When a free-standing ZrO2 slab (parent phase: polar orthorhombic Pca21, orientation: (001), cation layers: 6) (polar axis ∥ c, 1 × (O → N at the P+ surface, O → F at the P− surface)/27 Å²) is calculated with one-shot HSE06 on r²SCAN+rVV10 orbitals and geometries (remark: not checked against measurements; rough, as the bare film leaves this phase), the energy change from the bare film (per pair of charges put on the faces, taking up HF and NH3 and giving off H2O, negative if favorable) is 1.895 eV.

We ran RPBE//rev-vdW-DF2 on the CH2* → CH* + H* step on the Si-terminated RhSi(011) slab (MnP prototype, axes b < a < c) (remark: not checked against measurements) and found that its ΔrE for separately adsorbed species is 0.74 eV.